| Crystal | Symmetry | Case | Functional | Remark | Result | lab value |
|---|---|---|---|---|---|---|
| Ag3RbSe2 | #164 | - | DFT-HSE06 | - | calculated VBM–CBM gap 2.57 eV | - |
| ruthenium tetroxide (RuO4) | #121 | at 6 GPa | optB88-vdW | - | volume 12.3 Å3/atom | - |
| Ag2Rh3Zn | #123 | on the lattice of Ag2Cu3Zn | PBEsol+DMFT | - | largest persistent d-electron local moment in the paramagnet 0.319 μB; largest instantaneous d-electron local moment 1.237 μB; m*/m_band 1.333 | - |
| HfTi2Te6 | P-31m | -1% biaxial strain in the (0001) plane | MS-B86bl | - | average DOS within approximately ±0.2 eV of the Fermi level 0.415 states/eV per atom | - |
| LaSn2Y | #123 | on the lattice of LaYAl2 | DFT-HSE06 | - | average DOS within approximately ±0.2 eV of the Fermi level 0.964 states/eV per atom; ⟨vF⟩ 3.674 10⁵ m/s | - |
| HfSi2GeO8 | Cmm2 | - | DFT-HSE06 | - | calculated VBM–CBM gap 4.66 eV | - |
| TiGa2Al | I4/mmm | - | DFT (LDA) | - | ΔHf -0.43 eV/atom | - |
| PdTe4Ti | #164 | on the lattice of PtPdTe4 | DFT-r2SCAN | doubtful: the average over energy may be far from the value at the Fermi level itself, and can even change the other way | average DOS within approximately ±0.2 eV of the Fermi level 0.497 states/eV per atom | - |
| Zr2Se3Te | P3m1 | on the lattice of Pt2Se3Te | rVV10 | - | min. optical phonon freq. at Γ (imag. as negative) 65.62 cm^-1 | - |
| Cd6SeTe5 | #156 | - | DFT-HSE06 | - | ΔHf -0.62 eV/atom | - |
| MnGa | P213 | at 5 GPa | DFT-PBEsol | without LO-TO splitting | ω_max(Γ) 321 cm^-1 | - |
| Cd3Hg2SeTe4 | #160 | -1.6% biaxial strain in the (10-10) plane | Stillinger-Weber (force field) | - | min. optical phonon freq. at Γ (imag. as negative) 25.83 cm^-1 | - |
| AuBaCaSb | #216 | - | SevenNet-l3i5 (machine-learned potential) | without LO-TO splitting | ω_max(Γ) 109 cm^-1 | - |
| ordered Hf0.5Zr1.5Au | #99 | - | r2SCAN+SOC | - | volume 20.9 Å3/atom | - |
| Pb2Se2SnTe | #164 | +4.5% biaxial strain in the (10-10) plane, other dimensions held | DFT-r2SCAN | - | calculated VBM–CBM gap 0.45 eV | - |
| MoTa5 | #123 | - | DFT-r2SCAN | - | volume 17.6 Å3/atom | - |
| AsSScSe3 | #1 | - | r2SCAN0 | - | calculated VBM–CBM gap 2.41 eV | - |
| AsSc4Se3 | #65 | - | DFT (LDA) | without LO-TO splitting | ω_max(Γ) 275 cm^-1 | - |
| CdP2 | Pna21 | +2.4% biaxial strain in the (001) plane | mBJ | - | calculated VBM–CBM gap 2.05 eV | unstrained CdP2 (phase not stated): band gap 1.93 eV (approximate) |
| titanium nitride bromide (TiNBr) | #166 | on the lattice of ZrNBr | r2SCAN+D3(BJ) | without LO-TO splitting | ω_max(Γ) 745 cm^-1 | - |
| TiRhCu | C2/c | +4.5% biaxial strain in the (010) plane | DFT-HSE06 | - | calculated VBM–CBM gap 0.00 eV | - |
| Ca3Zn | #221 | - | HISS | without LO-TO splitting | ω_max(Γ) 214 cm^-1 | - |
| ZrMoTe4 | Pmmn | - | BEEF-vdW | - | volume 29.1 Å3/atom | - |
| FePdPtTa | #119 | - | DFT-r2SCAN | - | net magnetization 0.53 μ_B/atom | - |